Calculated properties

r²SCAN predicts that the (110) surface of ZnTiO$_{3}$ (zinc metatitanate) (Cmc2$_{1}$) (11.8 Å film) has a surface energy of 1.1 J/m2.